Computed values

A substitutional O impurity adjacent to a substitutional Sn impurity in diamond (carbon) (charge +2, atom: O with 3 C at 1.61 to 1.63 Å and 1 Sn at 1.93 Å, part of the defect) was studied in r2SCAN ΔSCF (remark: such values missed their lab check; one k-point can split like atoms by about 0.3 eV), where its initial-state O 1s binding-energy shift with respect to the O interstitial with charge 0 equals 6.01 eV.
Within r2SCAN ΔSCF on r2SCAN+rVV10 geometries, a surface O atom (bonded to 2 Al; accepting an H bond from F, accepting an H bond from O; level with the adsorbate-free surface's top heavy atom) beside reacted atomic F (turned into HF (with H from the slab, with no bond to the surface)) on α-Al2O3 (0001) (hydroxylated, bridging OH: 15.3 nm⁻²) (coverage 0.73 per nm²) (remark: its lab check passed, but had no case like this; other products may be lower; about the mean of a spin-split line) is found to have an initial-state term of ΔEB(O 1s) relative to the substrate line of 1.82 eV.
An O atom (in O3; bonded to 2 O) of reacted O3 (turned into ClO3 (with Cl from the slab, on Si)) on α-cristobalite SiO2(101) slab with a surface Cl density of 4.9 atoms/nm² (coverage 0.61 per nm²) was studied in r2SCAN ΔSCF on r2SCAN+rVV10 geometries (remark: not checked against measurements; other products may be lower), where its initial-state part of the O 1s shift (relative to O bonded to 2 O in gaseous O3) equals -2.86 eV.
Within r2SCAN ΔSCF on r2SCAN+rVV10 geometries, an O atom (in C5H7O2; bonded to C, and to La of the surface) of reacted acetylacetone (enol) (split into C5H7O2 (on La) and H (on O)) on hydroxylated hexagonal La2O3(0001), with 10.0 OH per nm² (coverage 0.83 per nm²) (remark: not checked against measurements; one of several forms of this termination; the surface is metastable, as it has a lower form; other products may be lower) is found to have an initial-state part of the O 1s shift (relative to O bonded to C in gaseous Hacac) of -0.78 eV.